First-principles data

Calculations on W4Sc3CoY4O24 [P1, #1] with r2SCAN with spin-orbit coupling yield a CB-edge spin splitting Δ_c from r2SCAN of 0.000 meV, a linear-in-k spin-splitting parameter of the conduction band edge from r²SCAN of 0.08 eV Å, a Rashba contribution to the spin texture at the conduction band edge (r2SCAN) of 8 %, a fraction of the CBM spin texture along a single axis (r2SCAN) of 90 %, a r²SCAN-calculated overall uniaxial share of spin polarisation at the conduction band edge of 90 % and a valley splitting energy at the top of the valence band with the r2SCAN meta-GGA of 0.000 meV.